Calculated properties

At the PBEsol level, ordered Sn1.25Si0.75Pb (P3m1) (under 2 GPa pressure) shows a N(E) within ~0.4 eV of E_F of 0.240 states/eV per atom.
According to BEEF-vdW, BaW7O9 (P4/mmm) has a N(E) within ~0.4 eV of E_F of 0.565 states/eV per atom.
At the N12 level, BeIn5O8 (F-43m) shows a N(E) within ~0.4 eV of E_F of 0.117 states/eV per atom.
At the HSE06 level, Ga3Al5N7P (P3m1) (applied [1-100]–[0001] shear of +2.25%) shows a N(E) within ~0.4 eV of E_F of 0.044 states/eV per atom.
According to LAK, Pt4NiAg (P4/mmm) (spin-paired calculation) has a N(E) within ~0.4 eV of E_F of 1.095 states/eV per atom.
According to WC, Sn8GePb7 (P-4) has a N(E) within ~0.4 eV of E_F of 0.203 states/eV per atom.
At the PBEsol level, TiMoGe (Pnma) shows a N(E) within ~0.4 eV of E_F of 0.548 states/eV per atom.
At the r²SCAN+D3(BJ)-ATM+SOC level, C4N5Se3 (P-1) (in the C4N5S3 lattice) shows a N(E) within ~0.4 eV of E_F of 0.172 states/eV per atom.
At the PBEsol level, NbWCu2Al4 (C222) (C222 atomic arrangement) shows a N(E) within ~0.4 eV of E_F of 0.601 states/eV per atom, a maximum zone-centre vibrational frequency of the computational cell of 422.9 cm^-1 and an energy relative to the ordered C2 structure of 1.444 meV atom⁻¹.
At the HSE06 level, Ba2Nb5O9 (P4/mmm) shows a N(E) within ~0.4 eV of E_F of 0.113 states/eV per atom.
According to WC, TaNb2Co8Al (R3m) (spin-paired calculation) has a N(E) within ~0.4 eV of E_F of 1.327 states/eV per atom and an energy difference ΔE relative to the calculation started from ferromagnetic (FM) order of 0.00 meV per Co atom.
According to PBEsol, HfSnS2Te2 (Imma) (+2.4% (001) biaxial strain) has a N(E) within ~0.4 eV of E_F of 0.340 states/eV per atom, a strain energy E_s of 4.672 meV atom⁻¹ and an average in-plane normal stress (+ tensile, − compressive) of 1.131 GPa.
According to rev-vdW-DF2, CdSn2S3 (I4/mmm) (I4/mmm atomic arrangement) has a N(E) within ~0.4 eV of E_F of 0.088 states/eV per atom.
At the WC level, RuFe2AlC (P4/mmm) (UUD spin structure) shows a N(E) within ~0.4 eV of E_F of 0.900 states/eV per atom, an electron spin polarization in an energy window around E_F of -12.57 % and a largest local spin magnetic moment μ_spin of 1.083 Bohr magnetons.
At the PBEsol level, ZrTaBSn (P3m1) (in the ZrTaCSn lattice) shows a N(E) within ~0.4 eV of E_F of 0.373 states/eV per atom.
At the vdW-DF-cx level, OsGaO4 (P21/c) (+1% (100) biaxial strain) shows a N(E) within ~0.4 eV of E_F of 0.556 states/eV per atom.
At the PBEsol level, Ni2Ag4Cu3Sn3 (P3m1) shows a N(E) within ~0.4 eV of E_F of 0.385 states/eV per atom.
According to r²SCAN, FeCoSi (Pnma) (under 7.5 GPa pressure) has a N(E) within ~0.4 eV of E_F of 0.646 states/eV per atom, an electron spin polarization in an energy window around E_F of -43.18 % and a largest local spin magnetic moment μ_spin of 2.495 Bohr magnetons.
At the vdW-DF2 level, Zr3CoSi3 (C2/m) shows a N(E) within ~0.4 eV of E_F of 0.561 states/eV per atom.
According to PBEsol, Ba5Ga5Sn (P-6m2) (+1.2% (0001) biaxial strain) has a N(E) within ~0.4 eV of E_F of 0.429 states/eV per atom, a strain energy E_s of 1.189 meV atom⁻¹ and an average in-plane normal stress (+ tensile, − compressive) of 0.712 GPa.
According to BEEF-vdW, Sc3Hf2ZrRu3Ir3 (Imm2) (-2.25% (010) biaxial strain, out-of-plane dimension fixed) has a N(E) within ~0.4 eV of E_F of 0.322 states/eV per atom.
According to r²SCAN-L, orthorhombic MnAl6 (uniaxial [010] strain of -1.6%) has a N(E) within ~0.4 eV of E_F of 0.322 states/eV per atom.
At the vdW-DF level, RuIr3O8 (Immm) (-3% (100) biaxial strain) shows a N(E) within ~0.4 eV of E_F of 0.484 states/eV per atom, a strain energy E_s of 28.75 meV atom⁻¹ and an average in-plane normal stress (+ tensile, − compressive) of -14.43 GPa.
At the HSE06 level, Ba3NiRu2Ir3As6 (F222) (+2.4% biaxial strain in the (100) plane) shows a N(E) within ~0.4 eV of E_F of 0.456 states/eV per atom, a strain energy E_s of 11.29 meV atom⁻¹ and an average in-plane normal stress (+ tensile, − compressive) of 3.160 GPa.